Computed values

4H-SiC (space group P63mc), B on Si's site next to O on C's site, 4H polytype, charge 0, spin 1/2, on the hexagonal site of C and the quasi-cubic site of Si, about Cs symmetry, nucleus: C with 4 Si at 1.88 to 1.90 Å, 4.4 Å from the atom with the most spin, mean of 2 alike by HSE06 => ¹³C isotropic hyperfine parameter a_iso 24.9 MHz, dipolar ¹³C hyperfine coupling constant T (A∥ = a_iso + 2T) 0.86 MHz, Voronoi atomic spin population ρ 0.012 electrons, PAW-sphere s spin population of the atom 0.004 electrons, p-projected spin magnetization within the atom's PAW sphere 0.004 electrons